Calculations on oxygen vacancy (V_O) in the vicinity of the Al$_2$O$_3$/Al$_{0.25}$Ga$_{0.75}$N(0001) interface (2.7 Å into amorphous Al$_2$O$_3$ from interface 1 (Ga face, (0001), of Al$_{0.25}$Ga$_{0.75}$N), site bonded to 4 Al) with HSE06 hybrid DFT (remark: one site in one model; shallow levels aren't counted; includes a wider rearrangement of the stack; a lower structure may be missing) yield a stable charge with the Fermi level at the VBM of Al0.25Ga0.75N of 2 e and a stable charge with the Fermi level at the CBM of Al0.25Ga0.75N of 0.00 e.
Calculations on a vacant N site near the interface of Si$_3$N$_4$ on both polar faces of Al$_{0.25}$Ga$_{0.75}$N (d = 5.8 Å from interface 2 into Al$_{0.25}$Ga$_{0.75}$N, (000$\bar{1}$) N-face of Al$_{0.25}$Ga$_{0.75}$N abutting Si$_3$N$_4$, NN: 2 Al + 2 Ga) with r2SCAN meta-GGA (remark: one site in one model; shallow levels aren't counted) yield a stable charge with the Fermi level at the VBM of Al0.25Ga0.75N of 3 e and a stable charge with the Fermi level at the CBM of Al0.25Ga0.75N of 1 e.